single Ti adatom on Ti(0001) with 1.5% in-plane biaxial compression | RPBE (remark: the same calculation in r2SCAN+rVV10 missed its lab check on metal adatoms) | adsorption energy from the free atom (negative if bound) -4.199 eV
P21/c monoclinic phase of Hf0.5Zr0.5O2 with Sc dopants at 6.25% of cation sites and charge-neutralizing O vacancies at 1.56% of sites, clamped to the polar phase's (001) plane at -3% biaxial strain, in its own lowest orientation, one quasi-random Hf15Zr15Sc2O63 cell | r2SCAN+rVV10 | effective coordination number of Sc 6.1 | mean bond length of Sc 2.101 Å | effective coordination number of Hf 6.6 | mean bond length of Hf 2.097 Å | effective coordination number of Zr 6.5 | mean bond length of Zr 2.109 Å
SiO2/Si3N4, O atom (bonded to 2 Si at 1.61 to 1.67 Å with an angle of 125°; 2.3 Å from the defect's centre; 0.8 Å into the amorphous Si3N4 from the interface) at a Si dangling bond (backed by two N and one O) with added Cl (charge 0; 0.1 Å into the amorphous SiO2 from the interface) in a stack | PBEsol ΔSCF on HSE06 geometries (remark: atoms' shifts narrowly missed their lab check; one small model of the interface; includes this model's interface dipole) | core-level O 1s binding-energy shift (relative to the mean line inside the amorphous SiO2 without the defect) -0.34 eV | initial-state part of the O 1s shift (relative to the mean line inside the amorphous SiO2 without the defect) 0.34 eV | final-state (screening) part of the O 1s shift (relative to the mean line inside the amorphous SiO2 without the defect) -0.68 eV
polar orthorhombic ZrO2 whose cation sites are 12.5% La and 6.25% Ge, with 3.12% of the O sites vacant to compensate, stress-free, one quasi-random Zr26La4Ge2O62 cell, uniform polarization reversal with oxygen crossing the cation planes, through Pbcm | r2SCAN+rVV10 (remark: the polar phase is strongly distorted; a more distorted form of the stress-free polar phase is lower; includes an atom's hop to another site) | mean travel of the anions relative to the cations 0.823 Å | effective charge of an anion over its travel -2.01 e
aqueous-phase F⁻ attack that cleaves the Si–N bond of the SiN_x model cluster Si(NH2)2(OH)-N(SiH3)2, 3 further explicit waters, etchant at 1 mol/L, associative path | ωB97M-V/SMD//B3LYP-D4 (remark: this method missed its lab check; ωB97M-V's Si-N barriers are far below those from measured etch rates) | Gibbs energy barrier at 25 °C (largest rise from the reactants or any minimum reached first) 86.6 kJ/mol | log10 of the Eyring rate per bond in s⁻¹ (25 °C, 1 mol/L of etchant) -2.4 | log10 of the second-order Eyring rate constant per bond in L mol⁻¹ s⁻¹ (25 °C, dilute limit) -2.4
clean GaAs(001)-c(4×4)β surface, reaction SiH4(g) → SiH3* + H* (dissociative adsorption) at the two atoms of one dimer (bare As and bare As), the dimer is the middle one of its block, 1.28 nm² cell | RPBE//r2SCAN+rVV10 (remark: not checked against measurements) | adsorption energy before reaction (negative if bound) 0.19 eV
SiH2F-GeH3 + HO2⁻ reaction in aqueous solution (Si–Ge bond oxidation, SiGe cluster model), 3 further explicit waters, etchant at 1 mol/L, multistep oxidation | ωB97M-V/C-PCM//B3LYP-D4 (remark: this method missed its lab check) | Gibbs energy of the reactant complex relative to the separated reactants (25 °C) 32.5 kJ/mol | Gibbs energy of the intermediate relative to the separated reactants (adduct, 25 °C) -48.0 kJ/mol | Gibbs energy of the second transition state relative to the separated reactants (Ge-O forms, Si-Ge breaks and O-O breaks, 25 °C) -10.7 kJ/mol | Gibbs energy of the product complex relative to the separated reactants (25 °C) -479.0 kJ/mol
bare W(110), F atom (in F5W; bonded to W) of the adsorbed product of the step WF6 → WF5* + F*, coverage 0.88 per nm² | PBEsol ΔSCF on r2SCAN+rVV10 geometries (remark: not checked against measurements; the product may have lower forms) | core-level F 1s binding-energy shift (relative to F bonded to W in gaseous WF6, after adding the adsorbate-free surface's work function) -5.20 eV
Pb2ZrTiO6 (R3m), interstitial Ta | DD-RSH-CAM (remark: a lower state may be missing; the guest may have taken a host atom's site; an unsure finite-size correction; this method missed its lab check on levels) | zero phonon line (hole capture at charge +4) 2.71 eV | relaxation energy (hole capture at charge +4) 0.75 eV | mean phonon energy (hole capture at charge +4) 64 meV | lower bound on the Huang Rhys factor (hole capture at charge +4) 11.6 | classical barrier to nonradiative capture (hole capture at charge +4) 1.28 eV | emission peak if radiative (hole capture at charge +4) 1.96 eV
adsorbate-free Ru(0001), F atom (bonded to Ta; F-Ta 1.87 Å) of intact adsorbed TaF5, coverage 0.99 per nm² | RPBE ΔSCF on r2SCAN+rVV10 geometries (remark: its lab check passed, but had no case like this) | core-level F 1s binding energy (from the Fermi level, calibrated to one measured line) 684.34 eV
gas-phase reaction Al(CH2CHCH2)(CH3)2 → AlH(CH3)2 + CH2CCH2 | PBE0-D3(BJ) (remark: the same calculation in ωB97M-V missed its lab check on main-group barriers; the saddle lies below the separated products; a bond opens before this saddle, over an unknown barrier) | activation enthalpy at 298 K (one step) 181.7 kJ/mol | activation entropy at 298 K and 1 bar (one step) -8 J/(mol K)
amorphous HfO2 surface bearing 6.7 OH groups per nm², tetrakis(dimethylamido)hafnium adsorbed on a full inhibitor layer of (diethylamino)trimethylsilane (bound by SiMe3(NEt2) + H* → SiC3H9* + C4H11N; 2.5 per nm²), 1.19 nm² cell | r2SCAN+rVV10 (remark: one patch of a glass that a learned potential made) | shortest distance from the molecule's H to the surface's Hf 3.23 Å | height of the precursor's Hf above the undisturbed layer's top heavy atom 1.0 Å | net Bader charge of the adsorbed molecule 0.00 e